Calculated properties

## monoclinic copper germanium sulphide (Cc)
r2SCAN meta-GGA results
constant-volume temperature coefficient of the bandgap at 300 K: -0.12 meV/K
electron-phonon zero-point renormalization of the band gap (fixed lattice): -44 meV
phonon-induced band gap shift at 300 K (fixed lattice, including zero-point motion): -61 meV

## Cs4O5Sb2 (Cm)
r2SCAN+rVV10 and r2SCAN results
centre of the most intense infrared absorption band: 616 cm^-1
IR intensity of the most intense mode: 1355 km/mol
IR intensity summed over all modes: 4345 km/mol
max. polar LO freq.: 727 cm^-1

## AlBi2FeO6 (R3), T = 300 K
r2SCAN+U results
κph ∥ a: 3.4 W/(m·K)
lattice thermal conductivity κl in the b direction: 3.4 W/(m·K)
κL,c: 3.4 W/(m·K)

## Al3InTe4 (P6_3mc), T = 300 K
r2SCAN+rVV10 results
median mean free path of heat-carrying phonons: 72 nm
median phonon group velocity (heat-carrying modes): 1.6 km/s
median phonon lifetime (heat-carrying modes): 34 ps

## Ca3LaO6Rh (R-3c), positive charge carriers (holes)
r2SCAN + spin-orbit coupling results
300 K Seebeck coefficient when doped to 1e+18 carriers per cubic centimeter: 720 μV K⁻¹
300 K Seebeck coefficient when doped to 1e+19 carriers per cubic centimeter: 522 μV K⁻¹
300 K Seebeck coefficient when doped to 1e+20 carriers per cubic centimeter: 324 μV K⁻¹
300 K Seebeck coefficient when doped to 1e+21 carriers per cubic centimeter: 131 μV K⁻¹

## ZrCuSiAs-type AsLaOZn
HSE06 + spin-orbit coupling results
undoped electrical conductivity over relaxation time along the a axis at 600 K: 4.3e-05 ×10¹⁸ per Ω m s
undoped electrical conductivity over relaxation time along the a axis at 900 K: 0.0044 ×10¹⁸ per Ω m s
intrinsic σ/τ along c at 600 K: 6.8e-06 ×10¹⁸ per Ω m s
intrinsic σ/τ along c at 900 K: 0.00062 ×10¹⁸ per Ω m s

## ZnSe (zinc monoselenide) (R3m)
r2SCAN meta-GGA results
εs: 9.4
measured: ZnSe (phase not stated): static permittivity = 9.1 (single crystal, low frequency, cubic)

## BiMg2InO6 (R3), electrons
r2SCAN + spin-orbit coupling results
peak thermoelectric power factor per relaxation time at 300 K: 2.4 ×10¹⁰ W/(m K² s)
peak thermoelectric power factor per relaxation time at 600 K: 6.4 ×10¹⁰ W/(m K² s)
peak thermoelectric power factor per relaxation time at 900 K: 11 ×10¹⁰ W/(m K² s)

## SnGe2F6 (C2/c), electrons
r2SCAN + spin-orbit coupling results
600 K Seebeck coefficient when doped to 1e+18 carriers per cubic centimeter: -657 μV K⁻¹
600 K Seebeck coefficient when doped to 1e+19 carriers per cubic centimeter: -459 μV K⁻¹
600 K Seebeck coefficient when doped to 1e+20 carriers per cubic centimeter: -266 μV K⁻¹
600 K Seebeck coefficient when doped to 1e+21 carriers per cubic centimeter: -102 μV K⁻¹

## BInS2 (R-3m), T = 300 K
r2SCAN meta-GGA results
median vg (heat carriers, lowest-κ direction): 1.2 km/s
median lifetime of heat-carrying phonons along the direction of lowest thermal conductivity: 6.4 ps

## AuBi2Pd (P-3m1)
PBEsol + spin-orbit coupling results
plasma frequency along the a axis: 5.8 eV
plasma frequency ωp along c: 4.5 eV

## BeLiN (P2_1/c)
r2SCAN meta-GGA results
rms vibrational amplitude of lithium along a single axis at T = 298 K: 0.101 Å
rms vibrational amplitude of beryllium along a single axis at T = 298 K: 0.076 Å
rms vibrational amplitude of nitrogen along a single axis at T = 298 K: 0.073 Å

## Ba4CoNbO8 (Cmmm)
r2SCAN+U results
F_vib including zero-point energy at 50 K: 49 meV atom⁻¹
F_vib including zero-point energy at 100 K: 47 meV atom⁻¹
F_vib including zero-point energy at 200 K: 33 meV atom⁻¹
F_vib including zero-point energy at 298 K: 11 meV atom⁻¹
F_vib including zero-point energy at 600 K: -97 meV atom⁻¹
F_vib including zero-point energy at 1000 K: -298 meV atom⁻¹

## CuCo4GaS8 (F-43m), electrons
HSE06 + spin-orbit coupling results
300 K Seebeck coefficient when doped to 1e+18 carriers per cubic centimeter: -648 μV K⁻¹
300 K Seebeck coefficient when doped to 1e+19 carriers per cubic centimeter: -450 μV K⁻¹
300 K Seebeck coefficient when doped to 1e+20 carriers per cubic centimeter: -257 μV K⁻¹
300 K Seebeck coefficient when doped to 1e+21 carriers per cubic centimeter: -94 μV K⁻¹

## InSiTe3 (P-31m), T = 600 K
r2SCAN+rVV10 results
median vg (heat carriers, lowest-κ direction): 1.2 km/s
median lifetime of heat-carrying phonons along the direction of lowest thermal conductivity: 27 ps

## Cu2O3 (copper sesquioxide) (Fdd2), T = 600 K
r2SCAN meta-GGA results
lattice component of thermal conductivity (κl): 12 W/(m·K)
isotopically pure lattice thermal conductivity: 12 W/(m·K)
lattice thermal conductivity at a grain size of 100 nm: 8.0 W/(m·K)
thermal diffusivity due to phonons: 3.1 mm²/s
constant-volume heat capacity: 3.88 MJ/(m³ K)
Cv-weighted anharmonic phonon linewidth as % of frequency: 1.4